Simulation summary

## NbHfSi₂C₄ (Pm), periodic 1/1 multilayer
DFT (r2SCAN) results
formation energy from the elements: -0.15 eV per atom

## Mn₂WVTa₄ (P4/mmm), periodic 1/1 multilayer
DFT (r2SCAN) results
formation energy from the elements: -0.05 eV per atom

## Cs2BiSbS4 (R3m), 2 + 2 superlattice
DFT (PBEsol) results
formation energy from the elements: -0.76 eV per atom

## AuCsSe₂ (P4/mbm)
MACE-MPA-0 (machine-learned potential) results
formation energy from the elements: -0.62 eV per atom

## GaAlCo₄Nb₂ (P4/mmm), periodic 1/1 multilayer
SCAN results
formation energy from the elements: -0.53 eV per atom

## IrCoLiSi (R-3m), periodic 2/2 multilayer
SevenNet-0 (machine-learned potential) results
formation energy from the elements: -0.53 eV per atom

## Mo₅Nb (C2/m)
vdW-DF3-opt2 results
remark: doubtful: it includes the strain energy of another functional's geometry
formation energy from the elements: -0.06 eV per atom

## BiAl₂Cs₂AsH₂ (P3m1), periodic 2/2 multilayer
TPSS results
formation energy from the elements: -0.34 eV per atom

## PdYAsP (P4/nmm)
MS1 results
remark: doubtful: it includes the strain energy of another functional's geometry
formation energy from the elements: -0.96 eV per atom

## Sn₄GaAlY₄ (Pmmm), periodic 1/1 multilayer
r²SCAN+D3(BJ) results
remark: doubtful: it includes the strain energy of another functional's geometry
formation energy from the elements: -0.70 eV per atom

## In₂Ni (I4/mcm)
AM05 results
formation energy from the elements: -0.08 eV per atom

## D022 tantalum trialuminide
RPA@r²SCAN results
formation energy from the elements: -0.35 eV per atom
measured: formation enthalpy -26.1 kcal/mol (298 K)

## BiGa₂CoLa (P4/mmm)
DFT (r2SCAN) results
formation energy from the elements: -0.39 eV per atom

## YSi3 (Cmcm)
AM05 results
remark: doubtful: it includes the strain energy of another functional's geometry
formation energy from the elements: -0.45 eV per atom

## SnNi₂La₂SiN₂ (P2₁/m), periodic 2/2 multilayer
DFT (PBEsol) results
formation energy from the elements: -0.95 eV per atom

## VTiB₂ (Amm2), periodic 1/1 multilayer
DFT (PBEsol) results
formation energy from the elements: -0.88 eV per atom